Simulation summary

| compound | symmetry | system | method | remark | ΔHf [eV atom⁻¹] |
|---|---|---|---|---|---|
| KRbInCuCl6 | No. 166 | 2:2 superlattice | PBEsol | - | -1.4 |
| CoCu2 | Cmcm | - | optB88-vdW | doubtful: it includes the strain energy of another functional's geometry | 0.2 |
| V4Pt | No. 166 | - | OFR2 | doubtful: it includes the strain energy of another functional's geometry | -0.3 |
| EuLiTeF | No. 129 | - | PBEsol | - | -2.2 |
| Co2PtPdCuSi | Pmm2 | 3 + 3 superlattice | BEEF-vdW | doubtful: it includes the strain energy of another functional's geometry | 0.1 |
| Co4NiPt | No. 31 | 2:2 superlattice | r2SCAN | doubtful: it includes the strain energy of another functional's geometry | -0.1 |
| Ti6NiPt | No. 210 | 2:2 superlattice | PET-OMat-S (machine-learned potential) | - | -0.4 |
| C11b TaNi2 | - | - | RPA@r²SCAN | - | -0.3 |
| RhBiS | No. 198 | - | HSE06 | - | -0.6 |
| CoRhIn4 | Pmmm | 1 + 1 superlattice | vdW-DF-cx | - | -0.1 |
| Ba2CuZn4Ge3 | P-4m2 | - | HSE06 | - | -0.4 |
| ScHfRuCo | No. 99 | - | AM05 | doubtful: it includes the strain energy of another functional's geometry | -0.5 |